Simulation summary

MnAl3 in P42/mnm, (100) surface, 12.4 Å film by DFT-HSE06 -> calculated E_gap 0.0 eV [lab value: bulk MnAl3 (phase not stated): band gap = 0 eV (metallic, no gap)]
orthorhombic ordered CaNi2P0.5As1.5 in C222, Sb_As (4-fold site), site fraction 1/9 by DFT-r2SCAN -> N(E) within ~0.4 eV of EF 0.560 states/eV per atom
Ba2LaRuO6 in P-1, Lu substituting for Ba, 1 in 6 by DFT-r2SCAN (remark: not the ground state) -> energy of substitution -0.3 eV
TiNb2Ni3Cu3Al3 in Imm2 by DFT-PBEsol -> volume 13 Å3/atom
(11-20) hexagonal BrCaHS surface in P6_3mc, 4.3 Å thick by DFT-HSE06 -> γ_surf 0.2 J m⁻²
rhombohedral BiCaO3 in R-3 by DFT-r2SCAN -> elastic stiffness coefficient c44 56.88 GPa, Poisson's ratio νH in the Hill approximation 0.291, longitudinal wave speed cL in a polycrystal 5.390 km/s, transverse elastic wave velocity in the polycrystal 2.925 km/s, θD from elastic constants 393.1 K
triclinic Co5MoPtTa in P1 by DFT-PBEsol -> cell parameter a 6.608 Å, cell parameter along the b axis 6.612 Å, cell length c 6.683 Å, ρ 13.21 g/cm³, nearest-neighbor distance averaged over all atoms 2.484 Å, mean Ta–neighbor distance (12 nearest neighbors) 2.600 Å
cubic AgCu4In in F-43m, neutral Cu_Ag, 24 atoms per supercell by rMS-RPBEl -> N(E) within ~0.4 eV of EF 0.353 states/eV per atom
tetragonal ordered K0.25Rb0.75LiTe in I4mm by DFT-PBEsol -> electron effective mass m* 0.23 m_0
hexagonal CoMg2Sn in P6_3/mmc by DFT-PBEsol -> formation enthalpy -0.1 eV atom⁻¹
monoclinic Al5Cr2Hf in C2/m, Y_Hf, site fraction 1/4 by MS-B86bl (remark: doubtful: it includes the strain energy of another functional's geometry) -> energy of substitution -2.5 eV
hexagonal C2VZr3 in P6_3/mmc, neutral Zr_i, 36 atoms per supercell by DFT-r2SCAN (remark: not the ground state) -> max. displacement of host atoms 0.711 Å
PdAu3In3Sn3 in P3m1, neutral Au-on-In antisite (next to 4 Au, 3 In and 3 Sn), 30-atom cell, from the pure elements by DFT-PBEsol (remark: doubtful) -> formation energy 0.4 eV
orthorhombic As3GaLa2Rh4 in C222, Pd_Rh (site 2 of 3), site fraction 1/12 by r²SCAN+SOC -> N(E) within ~0.4 eV of EF 0.611 states/eV per atom
Pd2AuSe3 in P-3m1, neutral Au vacancy, 36-atom cell by DFT-r2SCAN -> average nearest-neighbor outward relaxation at the defect site 0.073 Å, max. displacement of host atoms 0.103 Å
AgCu4Bi in F-43m, Ni substituting for Cu, 1 in 16 by MS0 (remark: doubtful: it includes the strain energy of another functional's geometry) -> energy of substitution 0.3 eV